First-principles data

LAK on r2SCAN geometries predicts that a Ga atom (neighbours O at 1.83, 1.84, 1.85 and 1.88 Å; nearest metal Ga at 3.06 Å; 2.33 Å from the defect) at interstitial H (charge +1; as a hydroxyl; nearest metals Ga at 2.3 Å, In at 2.8 Å, In at 2.9 Å, In at 3.2 Å and In at 3.3 Å) in InGaZnO4 (amorphous, low density, 5.53 g/cm³) (remark: such values missed their lab check; a learned potential made the glass) has a gallium-71 quadrupolar coupling C_Q of 8.9 MHz and a quadrupolar asymmetry of 0.41.